First-principles data

When Hf2NbWO8 in P1 (periodic 2/2 multilayer) is calculated with MACE-MPA-0 (machine-learned potential), the mean atomic volume is 11.7 Å³ per atom.
We ran r2SCAN+rVV10 on a free-standing 2D crystal of MoS2 and found that its EA is 4.23 eV.
We ran LDA on SrMnO3 in P63/mmc and found that its net magnetic moment μ is 0.59 μB/atom.
We ran PBE on NbWGeSi3 in Cm and found that its average DOS within approximately ±0.4 eV of the Fermi level is 0.262 states/eV per atom.
When a free-standing 2D crystal of NbOS is calculated with PBE+D3(BJ) (remark: doubtful), the vacuum work function is 5.98 eV.
We ran SevenNet-l3i5 (machine-learned potential) on Ga2AlInO6 in Cm (periodic 1/1 multilayer) and found that its Debye temperature derived from elastic moduli is 494.0 K.
When TiNbCN in P3m1 is calculated with AM05, the average DOS within approximately ±0.4 eV of the Fermi level is 0.300 states/eV per atom.
When CuGaO2 in P3m1 is calculated with MACE-MPA-0 (machine-learned potential), the second-order elastic constant C44 is 8.71 GPa and the maximum phonon frequency at Γ (simulation cell) is 556.2 cm⁻¹.